First-principles data

Q: What does r2SCAN meta-GGA give for tetragonal Ti4CO (#119)?
A: The formation energy is -1.35 eV per atom.